formula	space group	theory	result
YCoH6	R-3m	vdW-DF2	elastic modulus C13 36.46 GPa; elastic modulus C33 133.1 GPa; elastic modulus C44 32.76 GPa; Poisson's ratio from the Hill-averaged bulk and shear moduli 0.253; longitudinal wave speed cL in a polycrystal 5.822 km/s; transverse acoustic velocity vT in polycrystalline form 3.347 km/s
chalcopyrite ZnGeN2	-	HSE	elastic modulus C13 150.5 GPa; elastic modulus C33 266.1 GPa; elastic modulus C44 153.1 GPa; Poisson's ratio from the Hill-averaged bulk and shear moduli 0.264; longitudinal wave speed cL in a polycrystal 7.346 km/s; transverse acoustic velocity vT in polycrystalline form 4.160 km/s
NbZn2Mg	P4/mmm	GGA-PBEsol	elastic modulus C13 89.58 GPa; elastic modulus C33 167.8 GPa; elastic modulus C44 92.66 GPa; unscreened plasma energy averaged over polarisation directions 4.293 eV; Drude plasma frequency for light polarized in the basal plane 4.032 eV; intraband plasma energy for polarisation parallel to the c axis 4.773 eV
VRhGa	I4mm	GGA-PBEsol	elastic modulus C13 189.9 GPa; elastic modulus C33 218.3 GPa; elastic modulus C44 130.3 GPa; unscreened plasma energy averaged over polarisation directions 3.803 eV; Drude plasma frequency for light polarized in the basal plane 3.259 eV; intraband plasma energy for polarisation parallel to the c axis 4.706 eV
Na2CdS2	P3m1	GGA-PBEsol	elastic modulus C13 20.20 GPa; elastic modulus C33 38.05 GPa; elastic modulus C44 17.37 GPa; Poisson's ratio from the Hill-averaged bulk and shear moduli 0.295; longitudinal wave speed cL in a polycrystal 4.047 km/s; transverse acoustic velocity vT in polycrystalline form 2.180 km/s
LiBS2	I-42d	vdW-DF2	elastic modulus C13 55.32 GPa; elastic modulus C33 90.26 GPa; elastic modulus C44 59.37 GPa; Poisson's ratio from the Hill-averaged bulk and shear moduli 0.251; longitudinal wave speed cL in a polycrystal 7.465 km/s; transverse acoustic velocity vT in polycrystalline form 4.303 km/s
HIrS2	P3m1	GGA-PBEsol	elastic modulus C13 17.61 GPa; elastic modulus C33 26.63 GPa; elastic modulus C44 4.59 GPa; Poisson's ratio from the Hill-averaged bulk and shear moduli 0.294
CoRuAu2	I-4m2	HSE	elastic modulus C13 149.3 GPa; elastic modulus C33 207.1 GPa; elastic modulus C44 81.69 GPa; maximum site-projected spin moment 2.272 Bohr magnetons; Poisson's ratio from the Hill-averaged bulk and shear moduli 0.360; longitudinal wave speed cL in a polycrystal 3.972 km/s
Sc2GaAlN4	P4/mmm	GGA-PBEsol	elastic modulus C13 131.7 GPa; elastic modulus C33 374.2 GPa; elastic modulus C44 175.0 GPa; Poisson's ratio from the Hill-averaged bulk and shear moduli 0.206; longitudinal wave speed cL in a polycrystal 9.328 km/s; transverse acoustic velocity vT in polycrystalline form 5.676 km/s
TiTaNb	P3m1	GGA-PBEsol	elastic modulus C13 120.7 GPa; elastic modulus C33 266.9 GPa; elastic modulus C44 48.92 GPa; unscreened plasma energy averaged over polarisation directions 5.311 eV; Drude plasma frequency for light polarized in the basal plane 4.769 eV; intraband plasma energy for polarisation parallel to the c axis 6.256 eV
Sc2SnSe	R-3m	DFT-LDA	elastic modulus C13 84.01 GPa; elastic modulus C33 114.2 GPa; elastic modulus C44 58.08 GPa; Poisson's ratio from the Hill-averaged bulk and shear moduli 0.391; longitudinal wave speed cL in a polycrystal 4.381 km/s; transverse acoustic velocity vT in polycrystalline form 1.853 km/s
Ir2InPb	P4/mmm	GGA-PBEsol	elastic modulus C13 147.2 GPa; elastic modulus C33 235.9 GPa; elastic modulus C44 30.86 GPa; Poisson's ratio from the Hill-averaged bulk and shear moduli 0.388; longitudinal wave speed cL in a polycrystal 3.682 km/s; transverse acoustic velocity vT in polycrystalline form 1.575 km/s
Fr2AgScBr2Cl4	I4/mmm	GGA-PBEsol	elastic modulus C13 22.56 GPa; elastic modulus C33 54.74 GPa; elastic modulus C44 10.31 GPa; Poisson's ratio from the Hill-averaged bulk and shear moduli 0.333; longitudinal wave speed cL in a polycrystal 2.904 km/s; transverse acoustic velocity vT in polycrystalline form 1.452 km/s
Mg2NiAg	P4/mmm	GGA-PBEsol	elastic modulus C13 75.60 GPa; elastic modulus C33 92.04 GPa; elastic modulus C44 64.69 GPa; unscreened plasma energy averaged over polarisation directions 6.899 eV; Drude plasma frequency for light polarized in the basal plane 6.791 eV; intraband plasma energy for polarisation parallel to the c axis 7.109 eV
InAlS3	R32	GGA-PBEsol	elastic modulus C13 56.58 GPa; elastic modulus C33 143.3 GPa; elastic modulus C44 31.61 GPa; Poisson's ratio from the Hill-averaged bulk and shear moduli 0.324; longitudinal wave speed cL in a polycrystal 5.864 km/s; transverse acoustic velocity vT in polycrystalline form 2.993 km/s
BaIn2Te4	P4/nbm	GGA-PBEsol	elastic modulus C13 13.11 GPa; elastic modulus C33 53.55 GPa; elastic modulus C44 12.18 GPa; Poisson's ratio from the Hill-averaged bulk and shear moduli 0.261; longitudinal wave speed cL in a polycrystal 2.640 km/s; transverse acoustic velocity vT in polycrystalline form 1.502 km/s
HfAuZn	P-6m2	GGA-PBEsol	elastic modulus C13 96.87 GPa; elastic modulus C33 178.6 GPa; elastic modulus C44 42.49 GPa; unscreened plasma energy averaged over polarisation directions 5.566 eV; Drude plasma frequency for light polarized in the basal plane 3.995 eV; intraband plasma energy for polarisation parallel to the c axis 7.812 eV
Fe2Co2Al	R-3m	GGA-PBEsol	elastic modulus C13 92.74 GPa; elastic modulus C33 388.5 GPa; elastic modulus C44 87.33 GPa; maximum site-projected spin moment 2.454 Bohr magnetons; Poisson's ratio from the Hill-averaged bulk and shear moduli 0.281; longitudinal wave speed cL in a polycrystal 6.617 km/s
B2NP	I-42d	GFN1-xTB (tight binding)	elastic modulus C13 138.8 GPa; elastic modulus C33 442.6 GPa; elastic modulus C44 242.8 GPa; Poisson's ratio from the Hill-averaged bulk and shear moduli 0.171; Vickers hardness (empirical model) 30.98 GPa; longitudinal wave speed cL in a polycrystal 12.74 km/s
CsLiZnSe2	I-4m2	GGA-PBEsol	elastic modulus C13 16.96 GPa; elastic modulus C33 42.44 GPa; elastic modulus C44 18.12 GPa; Poisson's ratio from the Hill-averaged bulk and shear moduli 0.225; longitudinal wave speed cL in a polycrystal 3.357 km/s; transverse acoustic velocity vT in polycrystalline form 1.999 km/s
AuPd	P-6m2	r²SCAN	elastic modulus C13 127.0 GPa; elastic modulus C33 254.7 GPa; elastic modulus C44 32.11 GPa; Poisson's ratio from the Hill-averaged bulk and shear moduli 0.386; longitudinal wave speed cL in a polycrystal 3.819 km/s; transverse acoustic velocity vT in polycrystalline form 1.646 km/s
ordered AlP0.5As0.25Sb0.25	I-42m	GGA-PBEsol	elastic modulus C13 55.22 GPa; elastic modulus C33 107.4 GPa; elastic modulus C44 50.01 GPa; Poisson's ratio from the Hill-averaged bulk and shear moduli 0.274; Vickers hardness (empirical model) 5.882 GPa; longitudinal wave speed cL in a polycrystal 6.145 km/s
KLiCdS2	P3m1	GGA-PBEsol	elastic modulus C13 21.02 GPa; elastic modulus C33 58.17 GPa; elastic modulus C44 21.56 GPa; Poisson's ratio from the Hill-averaged bulk and shear moduli 0.261; longitudinal wave speed cL in a polycrystal 4.431 km/s; transverse acoustic velocity vT in polycrystalline form 2.521 km/s
ZrVMo	P3m1	GGA-PBEsol	elastic modulus C13 134.1 GPa; elastic modulus C33 197.7 GPa; elastic modulus C44 69.66 GPa; unscreened plasma energy averaged over polarisation directions 5.148 eV; Drude plasma frequency for light polarized in the basal plane 4.694 eV; intraband plasma energy for polarisation parallel to the c axis 5.954 eV
Rb2CaCl4	I4/mmm	vdW-DF-cx	elastic modulus C13 10.85 GPa; elastic modulus C33 47.30 GPa; elastic modulus C44 6.97 GPa; Poisson's ratio from the Hill-averaged bulk and shear moduli 0.294; longitudinal wave speed cL in a polycrystal 3.886 km/s; transverse acoustic velocity vT in polycrystalline form 2.098 km/s
AgRh2Si	P4/mmm	GGA-PBEsol	elastic modulus C13 149.8 GPa; elastic modulus C33 253.0 GPa; elastic modulus C44 86.04 GPa; unscreened plasma energy averaged over polarisation directions 5.546 eV; Drude plasma frequency for light polarized in the basal plane 5.906 eV; intraband plasma energy for polarisation parallel to the c axis 4.745 eV
BaTiN2	P4/nmm	GGA-PBEsol	elastic modulus C13 65.32 GPa; elastic modulus C33 138.1 GPa; elastic modulus C44 35.08 GPa; Poisson's ratio from the Hill-averaged bulk and shear moduli 0.313; longitudinal wave speed cL in a polycrystal 5.601 km/s; transverse acoustic velocity vT in polycrystalline form 2.924 km/s
LuInB2O6	R-3	GGA-PBEsol	elastic modulus C13 112.2 GPa; elastic modulus C33 179.4 GPa; elastic modulus C44 69.85 GPa; Poisson's ratio from the Hill-averaged bulk and shear moduli 0.311; longitudinal wave speed cL in a polycrystal 6.355 km/s; transverse acoustic velocity vT in polycrystalline form 3.327 km/s
Cs2CaH2F2	I4/mmm	optB88-vdW	elastic modulus C13 11.02 GPa; elastic modulus C33 40.78 GPa; elastic modulus C44 7.46 GPa; Poisson's ratio from the Hill-averaged bulk and shear moduli 0.279; longitudinal wave speed cL in a polycrystal 3.542 km/s; transverse acoustic velocity vT in polycrystalline form 1.962 km/s
LuGaAl2S6	R3m	GGA-PBEsol	elastic modulus C13 11.11 GPa; elastic modulus C33 31.92 GPa; elastic modulus C44 8.86 GPa; Poisson's ratio from the Hill-averaged bulk and shear moduli 0.256; longitudinal wave speed cL in a polycrystal 3.970 km/s; transverse acoustic velocity vT in polycrystalline form 2.273 km/s
ordered GaTe0.25Se0.25S0.5	R3m	HSE06+D3(BJ)	elastic modulus C13 13.89 GPa; elastic modulus C33 45.59 GPa; elastic modulus C44 12.57 GPa; Poisson's ratio from the Hill-averaged bulk and shear moduli 0.244
TiTe	P-6m2	r²SCAN	elastic modulus C13 68.48 GPa; elastic modulus C33 212.5 GPa; elastic modulus C44 94.15 GPa; Poisson's ratio from the Hill-averaged bulk and shear moduli 0.227; longitudinal wave speed cL in a polycrystal 5.096 km/s; transverse acoustic velocity vT in polycrystalline form 3.027 km/s